Calculated properties

the gas-phase dissociation SnH3(SiH3)⁻ → SnH2(SiH3) + H⁻ was studied in ωB97M-V//ωB97X-D3(BJ) (remark: not checked against measurements; the ion is at best metastable), where its 0 K dissociation energy equals 2.32 eV. An ordered monolayer of the aminosilane C6H17NSi (O-H* + R-SiMe2(NMe2) → O-SiMe2R* + HNMe2, R = ethyl) on SiO₂(0001) (α-quartz, 9.7 geminal SiOH/nm²) was studied in rev-vdW-DF2 (remark: this kind of calculation missed its lab check), where its most favourable monolayer density in terms of energy per molecule (of 1.95, 2.44 and 3.25) equals 1.95 molecules/nm². C on O's site next to a vacancy of O in HfZrO4 in Pc (polar orthorhombic phase, Hf and Zr in alternate (001) planes, charge +3, spin 1/2, on the O site with 1 Hf and 2 Zr at a mean 2.11 Å and the O site with 2 Hf and 1 Zr at a mean 2.11 Å, about C1 symmetry, nucleus: Zr with 6 O at 2.04 to 2.28 Å and 1 C at 2.27 Å, 2.27 Å from the atom with the most spin) was studied in PBEsol on HSE06 geometries (remark: the isotropic part is numerically unsure by about 3 MHz; the isotropic part lacks core polarization), where its isotropic hyperfine parameter a for zirconium-91 equals 11.4 MHz. Within HSE06 on r²SCAN geometries, an O atom (of a hydroxyl; neighbours Zn at 2.05 Å (which has 3 O), In at 2.14 Å (5 O); H at 0.973 Å; 0.97 Å from the defect) at interstitial H (charge -1; as a hydroxyl; nearest metals Zn at 2.6 Å, In at 2.8 Å, Ga at 2.9 Å, Ga at 2.9 Å and In at 3.1 Å) in low-density amorphous InGaZnO₄ (5.53 g/cm³) (remark: such values missed their lab check; a learned potential made the glass; it may ionize in a larger cell; metals trap two of the electrons, and in HSE06 such forms are almost never as stable as charge +1) is found to have a C_Q(¹⁷O) of -6.03 MHz and an asymmetry ηQ of the quadrupole coupling tensor of 0.67. a Pca2_1 ZrO₂ (111) slab in vacuum (4 cation layers) (polar axis [001], coverage of 4 H₂O per 46 Å² on each face, with 1 H⁺ per 46 Å² shifted from the positive face to the negative face) was studied in one-shot HSE06 on r²SCAN+rVV10 orbitals and geometries (remark: this method missed its lab check; some molecules are loosely bound and turn easily; sensitive to the arrangement of H; the k-mesh can miss a band edge), where its ionization energy (IE) from the bulk VBM at the face with positive polarization charge equals 7.02 eV and its ionisation potential from the bulk valence band maximum at the negatively polarised face equals 6.23 eV. Within B3LYP-D4/C-PCM with no outer waters, aqueous [WO(HO2)(H2O2)(O2)(OH)] (roughly pentagonal bipyramidal, singlet, ligand bound by 3 O and 2 OH, protonated at O and coordinated O ×2; ligand, in any protonation state: peroxide) is found to have a harmonic wavenumber of the highest-frequency mode of 3777 1/cm. tetragonal (P42/nmc) HfO₂ co-doped with Y on 6.25% and Sc on 6.25% of the cation sites, with compensating vacancies on 3.12% of the O sites (fully relaxed, single Hf₂₈Y₂Sc₂O₆₂ SQS) was studied in DFT-HSE06 (remark: not checked against measurements; the tetragonal cell is distorted, and is tetragonal only on average), where its average high-frequency dielectric constant ε∞ equals 4.34. Si-doped tetragonal ZrO₂ (P42/nmc) with 6.25% of the cation sites substituted (fully relaxed, single Zr₃₀Si₂O₆₄ SQS) was studied in HSE06 on r²SCAN+rVV10 geometries (remark: not checked against measurements), where its energy of the highest filled state with respect to the polar Pca2_1 phase's, with the anions as the alignment reference equals -0.12 eV and its ΔE_CBM vs polar Pca21 phase (anion alignment) equals 0.18 eV. Within r²SCAN + Boltzmann transport, CsCl-type NiAl(100) (Al-term.) + 1 N(ads) per cell (lateral cell area of 131 Å²) (remark: this method missed its lab check on pure metals) is found to have a surface diffuseness 1 − p (0 = fully specular) of 0.388, a thickness-normalized surface resistivity contribution, Δρ·t per surface, thick film of 4.41 μΩ cm nm, a diffuse scattering cross section per defect of 48.0 Å² and a surface-defect resistivity increase times thickness, referred to the clean surface, per 1 nm⁻² of defects of 5.46 μΩ cm nm. A substitutional vanadium impurity at the Zr site in Pb₂ZrTiO₆ in R3m was studied in r²SCAN with HSE06 band edges (remark: such peaks were too low in GaN; this method missed its lab check on levels), where its Eem (radiative h⁺ capture, initial charge 0) equals 1.18 eV. Within LAK on r²SCAN geometries, an O atom (bonded to 2 Ga and 1 Zn; 3.08 Å from the defect) at an O vacancy (charge 0; the missing O was bonded to 2 Ga and 2 Zn; nearest metals Zn at 1.7 Å, Ga at 1.8 Å, Ga at 1.8 Å, Zn at 2.6 Å and Zn at 3.1 Å) in amorphous gallium-zinc oxide (1:1 Ga:Zn) (remark: such values missed their lab check; a learned potential made the glass) is found to have a C_Q(¹⁷O) of 4.50 MHz. Within r²SCAN on r²SCAN+rVV10 geometries, a C atom (bonded to 3 H and C) of intact adsorbed MeCHO on pristine TiN (100) facet (coverage 0.86 × 10¹⁴ cm⁻²) is found to have a Q_Bader of C (ground state) of 0.01 e.